According to self-consistent phonons (a learned potential corrected by r2SCAN+rVV10, on DFT's structure as the potential relaxed it when warm), CsAgCl2 [P4/mbm] (temperature: 300) has a SCPH lowest static phonon frequency of the superlattice at room temperature with an interatomic potential corrected to the r2SCAN level of -2 cm^-1, a static ω of the softest cell-doubling phonon (T = 300 K, SCPH, r²SCAN-corrected ML potential) of -2 cm^-1, a static-limit frequency of the softest q = 0 optical phonon at room temperature from SCPH with a machine-learned force field corrected to r²SCAN of 37 cm^-1, a SCPH static frequency of the lowest Γ-point optical mode (if polar) at room temperature with an r2SCAN-corrected MLIP of 37 cm^-1, a degree of anharmonicity at room temperature (SCPH, machine-learned potential corrected to r2SCAN) of 0.37 and a F_vib(300 K, SCPH, r2SCAN-corrected MLIP) of -72.9 meV/atom.